Calculated properties

Calculations on CsTlBi2S4 [P2/m] with r²SCAN+rVV10 yield a magnetic moment of 0.0 μB per atom.

With evGW0, we obtain for Cs1 Li3 S2 [C2/m] a computed band gap of 5.6 eV.

Calculations on Si1 Te1 Zr1 [P4/nmm] with r²SCAN+rVV10 yield a spin polarisation of the current, negative for the minority spin of 0.0 %, a root-mean-square Fermi velocity of 7.03 10⁵ m/s, a lowest plasma frequency of any direction of 1.37 eV, a resistivity times mean free path of 31.2 10⁻¹⁶ Ω m², a resistivity times mean free path, along the best axis of 22.6 10⁻¹⁶ Ω m² and a resistivity times mean free path, along the worst axis of 128.2 10⁻¹⁶ Ω m².

With r2SCAN meta-GGA, we obtain for CaCd2P2 [P-3m1] a density of 4.84 g/cm³, an energy above competing phases of -102 meV/atom and a cohesive energy of 2.92 eV/atom. Measurements on it find a density of 4.87 g/cm³ (CaAl2Si2 type, X-ray density, X-ray diffraction).